{"compound": "Mo6SnSe8 Chevrel phase", "system": "neutral V_Se (3-fold site), 30 atoms/cell", "method": "r2SCAN", "density of states within about 0.4 eV of the Fermi level [states/eV per atom]": 0.446}
{"compound": "ZrCoPt2", "system": "(100) film, about 8 Å thick ({110} on the underlying tetragonal axes), with Ni for the outermost Co", "method": "PBEsol", "net magnetic moment [μB/atom]": 0.13}
{"compound": "Ca3CrN3", "space_group": "Cmcm", "method": "r²SCAN+rVV10", "density of states within about 0.4 eV of the Fermi level [states/eV per atom]": 0.138, "spin polarisation near the Fermi level [%]": 62.72}
{"compound": "Zr8NO2", "system": "(10-10) slab, approximately 12 Å thick, indexed in the unit cell of the ordered structure", "method": "PBEsol", "work function [eV]": 3.18}
{"compound": "FeCo5Al4", "space_group": "P4/mmm", "system": "(110)-oriented surface, 6.0 Å thick layer", "method": "PET-OMat-S (machine-learned potential)", "surface energy [J/m2]": 2.15}
{"compound": "Ti2N", "space_group": "P-3m1", "system": "O_N, 1 in every 9 substituted", "method": "HSE06", "density of states within about 0.4 eV of the Fermi level [states/eV per atom]": 0.544}
{"compound": "ordered AlP0.5As0.5", "space_group": "I-42d", "system": "(110)-oriented surface, 9.8 Å thick layer", "method": "r2SCAN", "surface energy [J/m2]": 0.95}
{"compound": "CdSiP2", "space_group": "I-42d", "system": "Zn_Si, 1 in every 8 substituted", "method": "LDA", "substitution energy [eV]": 1.76}
{"compound": "Sc2TiNbGe2", "space_group": "P-4m2", "system": "(001) surface, 22.0 Å film", "method": "r²SCAN+SOC", "work function [eV]": 2.81}
{"compound": "V2Mo5", "space_group": "C2/m", "system": "(001)-oriented surface, 13.6 Å thick layer", "method": "LDA", "work function [eV]": 4.13}
{"compound": "1T-TaS2", "space_group": "P-3m1", "system": "In_Ta, 1 in every 9 substituted", "method": "r2SCAN", "remark": "doubtful: it includes the strain energy of another functional's geometry", "substitution energy [eV]": 2.31}
{"compound": "Ta2NbAl9", "space_group": "I4/mmm", "system": "Si substituting for Al (site 4 of 4), 1 in 36", "method": "HSE06", "density of states within about 0.4 eV of the Fermi level [states/eV per atom]": 0.112}
{"compound": "Cs2AsF5", "space_group": "I4mm", "method": "SevenNet-0+D3(BJ) (machine-learned potential)", "lowest optical phonon at the zone centre (negative if imaginary) [cm⁻¹]": 49.96}
{"compound": "IrZn2Ge", "space_group": "P6_3/mmc", "system": "(0001)-oriented surface, 12.3 Å thick layer", "method": "r2SCAN", "work function [eV]": 3.86}
{"compound": "Hf3TaMn4", "space_group": "P4/mmm", "system": "(110)-oriented surface, 6.6 Å thick layer", "method": "PBEsol", "mean distance to the nearest neighbour [Å]": 2.607, "distance between the film's outermost nuclei [Å]": 4.572, "shortest distance between two atoms [Å]": 2.502}
{"compound": "Y2Ni2Sn", "system": "(010) slab, about 11 Å thick, with gold in place of the outermost nickel", "method": "r2SCAN", "calculated band gap [eV]": 0.00}